DFT results

compound; space group; case; functional; result; experiment
Co3Fe13; Pm-3m; -; r²SCAN; average volume per atom 11.5 Å³ per atom; -
Zr5Si2Bi; I4/mcm; -; r²SCAN; average volume per atom 20.7 Å³ per atom; -
ScCuKTe3; Cmcm; -; Boltzmann equation in r²SCAN; "off-diagonal share of the lattice thermal conductivity at 300 K from r2SCAN Boltzmann transport 10.21 %; r2SCAN Boltzmann-equation mean phonon linewidth relative to frequency at 300 K 3.42 %"; -
CdZr2Mg; P4mm; -; r²SCAN; "crystallographic density Dx 6.00 g cm⁻³; decomposition energy ΔEd (compound minus competing phases) 7 meV per atom; cohesion energy 3.64 eV atom⁻¹; electronic density of states at the Fermi level N(EF) 0.74 per eV per atom"; -
InPt2Te3; P-3m1; -; r²SCAN; "shear elastic modulus 24 GPa; Young's modulus 62 GPa"; -
cubic perovskite potassium magnesium hydride; -; -; an independent-particle absorption spectrum (r²SCAN, shifted to HSE06's gap); "calculated absorption onset offset E_onset − Eg 2.30 eV; birefringence at 589 nm 0.000; n at 589 nm 1.81"; -
beta-dialuminium titanium pentaoxide; Cmcm; -; DD-RSH-CAM; calculated Eg^dir − Eg (DD-RSH-CAM) 0.24 eV; -
dilithium tungstate; Fd-3m; -; HSE; "calculated min. direct gap 6.50 eV; calculated Eg (with SOC) 6.46 eV; crystallographic density Dx 5.72 g cm⁻³; decomposition energy ΔEd (compound minus competing phases) 51 meV per atom"; Li2WO4 (R-3): optical gap 4.1 eV (direct allowed Tauc fit, UV-Vis Kubelka-Munk Tauc plot)
Al2GaNi5; Cmmm; (110)-oriented surface, spin-paired calculation; r²SCAN; specific surface energy 2.08 J/m²; -
NbTi4N4; I4/m; -; r²SCAN; CIELAB a* − b* -9.1; -
A15 AuTa3; -; (310)-oriented surface; r²SCAN; specific surface energy 2.61 J/m²; -
BeSc2Si3; Fmmm; -; r²SCAN; "shear elastic modulus 82 GPa; Young's modulus 196 GPa"; -
Mn10Ge3Si3; P-62m; (10-12)-oriented surface; r²SCAN; work function 4.35 eV; -
Mo5Cu4O17; P-1; -; r²SCAN+U; net spin moment 0.00 Bohr magnetons per atom; -
orthorhombic yttrium tungstate; Pbcn; -; HSE; "calculated min. direct gap 6.23 eV; calculated Eg (with SOC) 6.16 eV"; -
HgZnSeS; R3m; -; HSE; formation energy per atom -0.55 eV atom⁻¹; -